First-principles data

compound	space group	case	functional	remark	result
Mg5AgZn2	No. 140	-	r2SCAN+SOC	-	density of states within about 0.4 eV of the Fermi energy 0.284 states/eV per atom
NaLiTe	No. 129	-	rMS-RPBEl	-	mh* (harmonic average over directions) 0.537 m_e
BeCd4SSe4	No. 160	(11-20)-oriented surface, 8.2 Å film	N12-SX	-	ionization potential (IP) 6.2 eV
Pd3CuO6	No. 146	neutral Cu_Pd (site 1 of 3), 40-atom cell, from the pure elements	r2SCAN meta-GGA	-	E_form -0.5 eV
Fe5Al4Si	No. 123	(110)-oriented surface, 4.0 Å film	DFT (PBEsol)	doubtful	density of states within about 0.2 eV of the Fermi energy 0.983 states/eV per atom
ordered InTe0.5Se0.5	No. 166	(11-20)-oriented surface, 6.4 Å film	r2SCAN meta-GGA	-	calculated energy gap 0.0 eV
Ba2La2CoTe2O12	No. 148	neutral Co_La, 38-atom cell	DFT (PBEsol)	-	net spin magnetisation per cell 10 Bohr magnetons; maximum site-projected spin moment 2.731 Bohr magnetons
LuAgTe2	No. 113	(100)-oriented surface, 3.4 Å film	HSE06 hybrid DFT	-	calculated energy gap 1.6 eV
BaZn2Al5	No. 71	(010)-oriented surface, 11.0 Å film	PET-OMAD-S (machine-learned potential)	-	surface energy γ 0.8 J/m²
CaAu2GaAl	No. 119	-	HSE06 hybrid DFT	-	density of states within about 0.2 eV of the Fermi energy 0.396 states/eV per atom
CoNi6Ge4	P3m1	neutral Ge interstitial, 33-atom cell	r2SCAN meta-GGA	-	maximum displacement of a host atom from its unrelaxed position 2.289 angstrom
ordered In0.2Ga0.2Al0.6Sb	No. 44	-	PET-OMat-S (machine-learned potential)	-	enthalpy of formation -0.1 eV per atom